First-principles data

* tantalum arsenide (space group Fm-3m): DFT (PBE) (remark: doubtful: it includes the strain energy of another functional's geometry) energy per atom referenced to the I41md structure 570.2 meV per atom
* niobium phosphide (space group P6_3/mmc), wurtzite starting geometry: DFT (PBE) energy per atom referenced to the I41md structure 449.4 meV per atom